DFT results

DFT-HSE06 gives TlBiSeBr2 in #62 a calculated minimum direct band gap of 2.34 eV.